crystal	symmetry	theory	remark	energy of mixing from NbCo2 and MoCo2 in the Fd-3m structure [meV/atom]
NbMo₃Co₈	P-4m2, #115	r²SCAN	doubtful: it includes the strain energy of another functional's geometry	-25.73